First-principles data

At the DFT (PBEsol) level, the (11-20) surface of LiDySe2 (space group R-3m) (4.0 Å film) shows a mean distance to the nearest neighbour of 2.549 Å, a distance between the film's outermost nuclei of 2.243 Å and a shortest distance between two atoms of 2.508 Å.

According to HSE06 hybrid DFT, a (1 0 0)-oriented surface of Li₂RaGeSe₄ (space group I-42m) (7.0 Å thick) has a mean distance to the nearest neighbour of 2.524 Å, a distance between the film's outermost nuclei of 6.402 Å and a shortest distance between two atoms of 2.331 Å.

According to r2SCAN meta-GGA, the (100) surface of SrNi2Ga2 (space group I4/mmm) (12.4 Å film) has a mean distance to the nearest neighbour of 2.486 Å, a distance between the film's outermost nuclei of 10.68 Å and a shortest distance between two atoms of 2.276 Å.

At the HSE06 hybrid DFT level, a (1 0 0)-oriented surface of InAlSb₂ (space group P-4m2) (11.2 Å thick) shows a mean distance to the nearest neighbour of 2.723 Å, a distance between the film's outermost nuclei of 9.727 Å and a shortest distance between two atoms of 2.629 Å.

At the r2SCAN meta-GGA level, a (1 0 0)-oriented surface of Ta₄CoSi (space group I422) (9.2 Å thick) shows a mean distance to the nearest neighbour of 2.535 Å, a distance between the film's outermost nuclei of 7.645 Å and a shortest distance between two atoms of 2.447 Å.

At the HSE06 hybrid DFT level, the (001) surface of cotunnite PbCl2 (space group Pnma) (10.0 Å film) shows a mean distance to the nearest neighbour of 2.781 Å, a distance between the film's outermost nuclei of 8.562 Å and a shortest distance between two atoms of 2.644 Å.

At the r2SCAN meta-GGA level, a (11-20)-oriented surface of TiPt₃Si₆ (space group P3m1) (5.7 Å thick) shows a mean distance to the nearest neighbour of 2.410 Å, a distance between the film's outermost nuclei of 4.626 Å and a shortest distance between two atoms of 2.315 Å.

According to r2SCAN meta-GGA, the (001) surface of Ag2ClF2 (space group Fddd) (4.7 Å film) has a mean distance to the nearest neighbour of 2.194 Å, a distance between the film's outermost nuclei of 3.687 Å and a shortest distance between two atoms of 2.097 Å.

According to r2SCAN meta-GGA, the (101) surface of Fe3Co2Pd (space group P4/mmm) (10.4 Å film) has a mean distance to the nearest neighbour of 2.433 Å, a distance between the film's outermost nuclei of 9.544 Å and a shortest distance between two atoms of 2.316 Å.

According to DFT (PBEsol), a (111) film of YbTl3 (about 8 Å thick, with Pb for the outermost Tl) has a mean distance to the nearest neighbour of 3.322 Å, a height between the outermost atoms of 5.649 Å and a distance from a replaced site to the nearest atom of the rest of the film of 3.329 Å.

According to r2SCAN meta-GGA, the (110) surface of VMnAl2 (space group F-43m) (4.1 Å film) (remark: doubtful) has a mean distance to the nearest neighbour of 2.595 Å, a distance between the film's outermost nuclei of 3.099 Å and a shortest distance between two atoms of 2.554 Å.

According to DFT (PBEsol), a slab model of the (110) surface of TiW₂Mn (thickness ~9 Å, Hf replacing the outermost Ti atoms) has a mean distance to the nearest neighbour of 2.553 Å, a height between the outermost atoms of 6.996 Å and a distance from a replaced site to the nearest atom of the rest of the film of 2.689 Å.

At the r2SCAN meta-GGA level, the (10-10) surface of Ni6Zn2Ge (space group P-62m) (17.6 Å film) shows a mean distance to the nearest neighbour of 2.406 Å, a distance between the film's outermost nuclei of 15.79 Å and a shortest distance between two atoms of 2.352 Å.

At the HSE06 hybrid DFT level, the (10-10) surface of NaLuO2 (space group R-3m) (9.5 Å film) shows a mean distance to the nearest neighbour of 2.152 Å, a distance between the film's outermost nuclei of 9.642 Å and a shortest distance between two atoms of 2.032 Å.

At the r2SCAN meta-GGA level, the (101) surface of Nb5Se4 (space group I4/m) (12.9 Å film) shows a mean distance to the nearest neighbour of 2.620 Å, a distance between the film's outermost nuclei of 11.78 Å and a shortest distance between two atoms of 2.499 Å.

At the HSE06 hybrid DFT level, a (1 0 0)-oriented surface of Li₂SrSnSe₄ (space group I-42m) (3.5 Å thick) shows a mean distance to the nearest neighbour of 2.527 Å, a distance between the film's outermost nuclei of 2.541 Å and a shortest distance between two atoms of 2.419 Å.